Calculations on quaternary Heusler CrFeCoGe (F-43m) (+1.6% biaxial strain in the (001) plane) with HSE12s yield a calculated band gap of 0.0 eV.
Calculations on Cd5Mg2Te7 (R3m, no. 160) with r2SCAN yield a calculated band gap of 1.5 eV.
Calculations on Cu2ZrTe3 (Imm2) (at 2 GPa) with mBEEF yield a calculated band gap of 0.4 eV.
With HSE06+D3(BJ), we obtain for AsGa3N5Sb3 (P3m1, no. 156) ((0001) biaxial strain, ε = -0.5%) a calculated band gap of 0.0 eV.
With PBEsol+DMFT, we obtain for Cs2CrF5 (P4/mmm) a calculated band gap of 3.2 eV.
With HSE06+D3(BJ), we obtain for Se8VW3 (Pmm2, no. 25) ((010) biaxial strain, ε = -1%) a calculated band gap of 0.0 eV.
With r2SCAN, we obtain for O5Pr2S2Zr2 (I4/mmm, no. 139) (remark: doubtful: the cell isn't fully relaxed) a calculated band gap of 0.0 eV.
With r2SCAN, we obtain for AgCu2S2O10 (C2/m) (-3% uniaxial strain along [010], other dimensions held) a calculated band gap of 0.0 eV.
Calculations on CdCu2S2Se2Sn (P1, no. 1) (P1 chemical order, 67% hetero-pairs) with PBE0 yield a calculated band gap of 1.5 eV.
Calculations on NbS2 (niobium disulphide) (Fmm2, no. 42) with vdW-DF-cx yield a calculated band gap of 0.0 eV. In the lab, NbS2 (2H, P63/mmc) shows a band gap of 0 eV (a metal, no gap).
With rSCAN, we obtain for PtSe6Sn2 (C2/m, no. 12) ((001) biaxial strain, ε = +2%) a calculated band gap of 0.6 eV.
With LDA, we obtain for AsCl2H5 (Imm2, no. 44) a calculated band gap of 4.6 eV.